DFT results

At the r2SCAN with HSE06 band edges level, Br on O's site in Ba2(BO3)Br (space group P-3m1) shows a unpaired electrons (charge +1) of 0.00, a unpaired electrons (charge 0) of 1 and a unpaired electrons (charge -1) of 0.00. At the r2SCAN with HSE06 band edges level, H_{i} in magnesium sulfide (MgS) (space group R3m) (in the growth that favours it most) shows a formation energy with Fermi level at valence band top (charge +1) of -0.20 eV, a formation energy with Fermi level at valence band top (charge 0) of 2.83 eV and a formation energy with Fermi level at valence band top (charge -1) of 4.69 eV.